First-principles data

At the r2SCAN level, SrCu2Sb2 in P4/nmm shows a formation energy of -0.50 eV atom⁻¹.
At the r2SCAN level, Lu₂PuO₆ in Immm, #71 shows a formation energy of -3.34 eV atom⁻¹.
According to r2SCAN, CaYCuSi3 in Fmmm has a formation energy of -0.67 eV atom⁻¹.
According to r2SCAN, ZrSnS₂ in P6₃/mmc, #194 has a formation energy of -1.21 eV atom⁻¹.
At the r2SCAN level, Zn₂NpO₂(PO₄)₂ in C2/m, #12 shows a formation energy of -2.42 eV atom⁻¹.
According to r2SCAN, Zr2PTe in R3m has a formation energy of -1.30 eV atom⁻¹.
Experiment gives MgV2O6 (C2/m) a formation enthalpy of -2200.5 kJ/mol (298 K). According to r2SCAN, brannerite-type MgV₂O₆ in C2/m, #12 has a formation energy of -2.66 eV atom⁻¹.
At the r2SCAN+U level, SrNi3Pd4O12 in Im-3 shows a formation energy of -0.98 eV atom⁻¹.
According to r2SCAN+rVV10, C₁₄H₁₅ClN₄O in P1̄, #2 has a formation energy of -0.11 eV atom⁻¹.
According to r2SCAN+rVV10, KPuTeSe in R3m, #160 has a formation energy of -1.64 eV atom⁻¹.
At the r2SCAN level, Mg₂CdOsO₆ in R3, #146 shows a formation energy of -1.86 eV atom⁻¹.
According to r2SCAN, Ag₂₅Bi₃O₁₈ in P3̄, #147 has a formation energy of -0.35 eV atom⁻¹.